DFT results

compound; symmetry; theory; result
tetragonal K2NbSbO6; No. 139; HSE06 hybrid DFT; volume 12 Å³/atom
orthorhombic PNS; No. 24; HSE06 hybrid DFT; calculated band gap 3.6 eV